First-principles data

MEAM (force field) predicts that Mn6CoNi (space group P-6m2) (superlattice, 1/1 stacking) has a G_Hill of 45.61 GPa, an E_VRH of 124.2 GPa, an elastic stiffness c11 of 222.9 GPa, an elastic stiffness c12 of 124.2 GPa, an elastic stiffness c13 of 104.9 GPa and an elastic stiffness c33 of 232.8 GPa.

r2SCAN meta-GGA predicts that CdAs2 (space group I4122) has a G_Hill of 22.30 GPa, an E_VRH of 57.42 GPa, an elastic stiffness c11 of 53.10 GPa, an elastic stiffness c12 of 39.05 GPa, an elastic stiffness c13 of 34.32 GPa and an elastic stiffness c33 of 92.74 GPa.

PET-OMat-S (machine-learned potential) predicts that Zn2CrWN4 (space group P3m1) (1 + 1 superlattice) has a G_Hill of 104.1 GPa, an E_VRH of 267.8 GPa, an ω_max(Γ) of the simulation cell of 840.7 cm⁻¹, a Poisson's ratio (Voigt–Reuss–Hill average) of 0.286, a vL (polycrystal) of 6.336 km/s and an isotropic aggregate VS of 3.471 km/s.

PET-OMat-S (machine-learned potential) predicts that CdInBiSe (space group R3m) has a G_Hill of 14.67 GPa, an E_VRH of 38.46 GPa, an elastic stiffness c11 of 56.79 GPa, an elastic stiffness c12 of 23.68 GPa, an elastic stiffness c13 of 20.60 GPa and an elastic stiffness c33 of 61.96 GPa.

SevenNet-l3i5 (machine-learned potential) predicts that NbNi (space group P4/mmm) (remark: doubtful: it relaxed to a cell whose proportions differ from the given one's by over 8%) has a G_Hill of 50.76 GPa, an E_VRH of 142.0 GPa, an elastic stiffness c11 of 283.8 GPa, an elastic stiffness c12 of 172.3 GPa, an elastic stiffness c13 of 218.1 GPa and an elastic stiffness c33 of 370.8 GPa. As measured, NbNi (amorphous) has a Young's modulus of 130 GPa.

MACE-MPA-0 (machine-learned potential) gives CrFeCoRu (space group I-4m2) (1 + 1 superlattice) a G_Hill of 111.7 GPa, an E_VRH of 283.5 GPa, an elastic stiffness c11 of 301.3 GPa, an elastic stiffness c12 of 188.6 GPa, an elastic stiffness c13 of 144.2 GPa and an elastic stiffness c33 of 286.9 GPa.

SevenNet-l3i5 (machine-learned potential) gives K4Sn2Ge2As2SbP (space group Pm) (superlattice, 2/2 stacking) a G_Hill of 10.02 GPa, an E_VRH of 25.77 GPa, a Poisson's ratio (Voigt–Reuss–Hill average) of 0.286, a vL (polycrystal) of 3.003 km/s, an isotropic aggregate VS of 1.644 km/s and a θD^el of 173.0 K.

PET-OMat-S (machine-learned potential) gives BaAg2ZnGe (space group Imm2) (remark: doubtful: it relaxed to a cell whose proportions differ from the given one's by over 8%) a G_Hill of 14.64 GPa, an E_VRH of 40.00 GPa, an ω_max(Γ) of the simulation cell of 161.0 cm⁻¹, a Poisson's ratio (Voigt–Reuss–Hill average) of 0.366, a vL (polycrystal) of 3.195 km/s and an isotropic aggregate VS of 1.469 km/s.